First-principles data

- F2 Mo1 O1 (space group I4/m): r2SCAN+U magnetic moment 0.0 μB per atom
- Sb2 Sn1 Te4 (space group R-3m): r2SCAN + spin-orbit coupling (remark: The undoped crystal's own electrons and holes change the coefficient by 10 μV/K or more up to 10¹⁸ per cm³ at 300 K, up to 10¹⁹ at 600 K and up to 10²⁰ at 900 K, and the second set's often at heavier doping and lower temperature too. Those values hang on the gap, and on giving electrons and holes the same relaxation time. r2SCAN usually makes a gap too narrow. HSE06 gives these bands a gap of 0.12 eV) intrinsic electrical conductivity divided by the relaxation time at room temperature 0.25 ×10¹⁸ per Ω m s, intrinsic electrical conductivity divided by the relaxation time at 600 K 1.6 ×10¹⁸ per Ω m s, intrinsic electrical conductivity divided by the relaxation time at 900 K 4.8 ×10¹⁸ per Ω m s
- Fe1 Ir2 Rh1 (space group P4/mmm): DFT (r2SCAN) modulus of the iridium nuclear quadrupole coupling e²Qq/h 97.7 MHz, frequency of the uppermost Ir NQR line 48.9 MHz
- Fe2 Ni5 Pd5 (space group C2/m): r2SCAN + spin-orbit coupling orbital magnetic moment of iron with spins along the b axis 0.054 Bohr magnetons, μ_orb of Fe (spins ∥ [−0.23 0 1]) 0.057 Bohr magnetons
- La4 P2 Sb1 (space group Cmcm): r2SCAN+rVV10 magnetic moment 0.0 μB per atom
- Ba3 Hf2 O7 (space group I4/mmm), Ba self-interstitial (Ba_i), at the allowed chemical potentials that minimize its formation energy: r2SCAN with HSE06 band edges ΔH_f (E_F = E_VBM + E_g/2) 1.54 eV
- K1 P2 Pt1 Rb1 (space group Cmcm): r2SCAN+rVV10 shifted to the HSE06 gap α_dir(589 nm) 18 per μm
- Li1 O5 Te1 V1 (space group P212121): DFT (r2SCAN) root-mean-square displacement of tellurium atoms along a at 298 K 0.084 Å, rms vibrational amplitude of Te in the b direction at 298 K 0.079 Å, u_rms of Te along c at 298 K 0.079 Å, root-mean-square displacement of oxygen atoms along a at 298 K 0.112 Å, rms vibrational amplitude of O in the b direction at 298 K 0.115 Å, u_rms of O along c at 298 K 0.104 Å